Computed values

MgPSbSi [Cc] | PBEsol | bulk modulus K: 59 GPa
Ag₃Al₄CuTa₄ [P2/m] | PBEsol | bulk modulus K: 173 GPa
AuLaScSi₂ [I4̄m2] | PET-MAD-S 1.6 (machine-learned potential) | bulk modulus K: 83 GPa
ordered Ba₀.₅Sr₀.₅Ga₂O₄ [P3̄1m] | PBEsol | bulk modulus K: 99 GPa
CoZr₅ [P4/mmm] | HSE06 | bulk modulus K: 107 GPa
As₄Se₅ [P2₁/m] | r²SCAN+D3(BJ) | bulk modulus K: 15 GPa
half-Heusler lanthanum platinum bismuthide | r2SCAN | bulk modulus K: 85 GPa
Co₄GeIn₃ [Pmmm] | PBEsol | bulk modulus K: 148 GPa
Sn2GeSi7 [R3m] | PBEsol | bulk modulus K: 74 GPa
MgZn5S2Se2Te2 [C2] | PBEsol | bulk modulus K: 60 GPa
CuLiO₄Sr₂ [P4/mmm] | PET-OMat-S+D3(BJ) (machine-learned potential) | bulk modulus K: 99 GPa
ordered Si₃Sn₀.₅Ge₁.₅C [Fmm2] | HSE12s | bulk modulus K: 102 GPa
Al5AsSb4 [R3m] | MACE-MPA-0 (machine-learned potential) | bulk modulus K: 55 GPa
Al₂As₄In₅P₃ [R3m] | SevenNet-l3i5 (machine-learned potential) | bulk modulus K: 57 GPa
Ni₃SiZn₃ [R3̄m] | PET-OMat-S (machine-learned potential) | bulk modulus K: 137 GPa
Al₇As₄P₂Sb [R3m] | PET-OMAD-S (machine-learned potential) | bulk modulus K: 68 GPa
ordered In₀.₅Al₁.₅NAs [Cm] | MACE-MPA-0 (machine-learned potential) | bulk modulus K: 84 GPa
AgBa₂Br₆Na [R3] | PET-OMat-S (machine-learned potential) | bulk modulus K: 16 GPa
GaHf₃In₂Ir₃Mg₃ [Imm2] | PBEsol | bulk modulus K: 148 GPa
Ta2WV2C5 [P3m1] | PET-OMat-S (machine-learned potential) | bulk modulus K: 305 GPa
ZrZn3 [Pm-3m] | PBEsol | bulk modulus K: 109 GPa
AuIrPtZr [Pmmm] | PET-OMat-S (machine-learned potential) | bulk modulus K: 205 GPa
AuCuPd₄Sn₄ [C2/m] | PBEsol | bulk modulus K: 118 GPa
ordered Sn₀.₃₇₅Si₀.₆₂₅ [I4̄2m] | PBEsol | bulk modulus K: 69 GPa
HPRbSc [P6₃mc] | PET-OMAD-S+D3(BJ) (machine-learned potential) | bulk modulus K: 34 GPa
GaAl3Sb4 [P-4m2] | PBEsol | bulk modulus K: 53 GPa
SSn₃Te₂ [Cm] | PET-OMat-S (machine-learned potential) | bulk modulus K: 29 GPa
ordered AlP₀.₆As₀.₂Sb₀.₂ [R3m] | PET-OMat-S (machine-learned potential) | bulk modulus K: 69 GPa
BaAl2Te4 [I422] | r2SCAN | bulk modulus K: 24 GPa
ordered Mg₀.₅Zn₀.₅O [P4̄m2] | PBEsol | bulk modulus K: 133 GPa
C₆NbTa₂V₃ [P4mm] | PBEsol | bulk modulus K: 319 GPa
BaSrFe2S6 [Fm-3m] | PBEsol | bulk modulus K: 74 GPa